Computed values

the reaction Al(CH3CH(CH2)CH3)(acac)* → Al(CH3CH(CH2)CH3)* + acac* on Al-terminated RuAl(100) (acac: acetylacetonate) was studied in rev-vdW-DF2 (remark: this method puts whole depositions too far uphill), where its reaction energy relative to isolated adsorbed species, without coadsorbate interactions equals 2.03 eV.

a Pca2_1 ZrO2 (011) slab in vacuum (8 cation layers) (polar axis c, with 3 × (O added as a peroxide) on each face per 38 Å² cell) was studied in r2SCAN+rVV10 (remark: not checked against measurements), where its effective coordination number in cation layer 1, counted from the positively polarized surface equals 7.4, its effective coordination number in cation layer 2, counted from the positively polarized surface equals 6.8, its effective coordination number in cation layer 3, counted from the positively polarized surface equals 6.2, its effective coordination number in cation layer 4, counted from the positively polarized surface equals 6.4, its effective coordination number in cation layer 5, counted from the positively polarized surface equals 6.3 and its effective coordination number in cation layer 6, counted from the positively polarized surface equals 6.3.

an additional scandium atom in the amorphous Si3N4 matrix (charge +1, mean over cells) was studied in r2SCAN+rVV10 on r2SCAN geometries (remark: not checked against measurements; a learned potential made the glass; the guest binds to a flaw of the glass in some cells; a lower path may be missing), where its overall barrier to travel 10 Å from the most stable position equals 4.70 eV.

An O atom (bonded to 3 In and 1 Zn; to 2 In and 1 Zn without the defect; 3.87 Å from the defect) at an O vacancy holding two H (charge +2; as one H on metal and a hydroxyl; the missing O was bonded to 3 In and 1 Zn; nearest metals Zn at 1.9 Å, In at 2.1 Å, In at 2.2 Å, In at 2.4 Å and In at 3.6 Å) in amorphous mixed oxide of indium, gallium and zinc in the atomic proportions 4:1:1 was studied in LAK on r2SCAN geometries (remark: such values missed their lab check; a learned potential made the glass), where its electric quadrupole coupling constant C_Q of the O-17 nucleus equals -1.65 MHz.

a shorted capacitor of wurtzite AlN (0001) between RuO2-ended SrRuO3(001) electrodes (8 cation planes thick, cubic perovskite SrRuO3 strained to fit the film, single domain) was studied in PBEsol on r2SCAN+rVV10 geometries (remark: not checked against measurements; an electrode reconstructed; an interface reacted; sensitive to spin), where its out-of-plane electric field E_film (negative if opposed to the polarization P) equals -4.3 MV/cm.

An O atom (bonded to 2 In and 2 Zn at 1.93 to 2.37 Å) in a-InZnO (In:Zn = 1:1) (defect-free, quenched sample 3) was studied in r2SCAN meta-GGA (remark: such values missed their lab check; a learned potential made the glass), where its electric quadrupole coupling constant C_Q of the O-17 nucleus equals -1.63 MHz and its ηQ equals 0.55.

An O atom (bonded to 1 In, 1 Ga and 1 Zn; 3.01 Å from the defect) at interstitial H (charge -1; as H on metal; nearest metals Ga at 1.6 Å, In at 2.7 Å, Ga at 2.7 Å, Ga at 2.9 Å and Zn at 2.9 Å) in amorphous InGaZnO4 with a low mass density of 5.24 g cm⁻³ was studied in r2SCAN meta-GGA (remark: such values missed their lab check; a learned potential made the glass; usually not the lowest form at this charge), where its electric quadrupole coupling constant C_Q of the O-17 nucleus equals 5.02 MHz and its ηQ equals 0.67.

The reaction Si-O + H2O → Si-OH + H-O of one molecule with one Si-O bond in phosphosilicate glass with one P to eight Si (modelled as Si32P4O74) (at one 1.62 Å bond picked as typical, with the attacked Si bonded to 4 O, and the leaving O to 2 Si at an angle of 148° to the bond) was studied in r2SCAN+rVV10 (remark: barely checked against measurements; the glass is a bond-switching model; probably about 0.2 eV too low, to judge by coupled cluster on molecules), where its ETS (vs. free gas + empty glass) equals 1.44 eV and its barrier height from the molecule's lowest-energy configuration adjacent to the bond equals 1.70 eV.